rev-vdW-DF2 gives the surface reaction WHCl₅_ads → WCl₅_ads + H_ads on single-crystal W(110) (remark: the saddle is mainly another motion than the bond's breaking) a W-H distance in the transition state (breaking bond) of 1.83 Å, a magnitude of the transition state's imaginary frequency (rigid slab) of 250 cm-1, a net Bader charge on the adsorbate in the transition state of -1.87 e and a zero-point correction to the forward barrier of -0.03 eV.